Simulation summary

With HSE06 with spin-orbit coupling, on the junction's k-mesh, we obtain for As<sub>4</sub>BeGa<sub>2</sub>Sn (I-42m, No. 121) a theoretical band gap of the junction material with spin-orbit coupling of 1.40 eV.
Calculations on As<sub>4</sub>BeGaInSn (I-4, No. 82) with HSE06 with spin-orbit coupling, on the junction's k-mesh yield a theoretical band gap of the junction material with spin-orbit coupling of 1.08 eV.
Calculations on ZnGa2As2S (Imm2) (donors: 5, acceptors: 5, bias: 0.3) with HSE06 with spin-orbit coupling, on the junction's k-mesh yield a theoretical band gap of the junction material with spin-orbit coupling of 1.80 eV.
Calculations on ZnGa2SiAs4 (I-4) (donors: 5, acceptors: 5, bias: 0.3) with HSE06 with spin-orbit coupling, on the junction's k-mesh yield a theoretical band gap of the junction material with spin-orbit coupling of 1.27 eV.
With HSE06 with spin-orbit coupling, on the junction's k-mesh, we obtain for GeHISi (P3m1, No. 156) (donors: 10, acceptors: 10, bias: 0.3) a theoretical band gap of the junction material with spin-orbit coupling of 1.12 eV.
Calculations on Mg4InGa3Sb4Se4 (Pm) with HSE06 with spin-orbit coupling, on the junction's k-mesh yield a theoretical band gap of the junction material with spin-orbit coupling of 0.96 eV.
With HSE06 with spin-orbit coupling, on the junction's k-mesh, we obtain for AlAs<sub>2</sub>In (R3m, No. 160) (donors: 5, acceptors: 5, bias: 0.3) a theoretical band gap of the junction material with spin-orbit coupling of 1.21 eV.